First-principles data

hydroxylated bixbyite In2O3(111), with 3.4 bridging OH per nm², surface In atom (bonded to 5 O, and to S of the adsorbate; 1.4 Å below the adsorbate-free surface's top heavy atom; one of 2 alike) beside the adsorbed product of the step OH* + H2S → SH* + H2O, coverage 0.56 per nm²
functional: r²SCAN on r²SCAN+rVV10 geometries
remark: the product may have lower forms
Bader atomic charge q(In) in the electronic ground state: 1.87 e
Bader charge of In with the core hole (hole charge included): 2.25 e
spread of the In 3d5/2 initial-state shifts across like atoms (highest minus lowest): 0.14 eV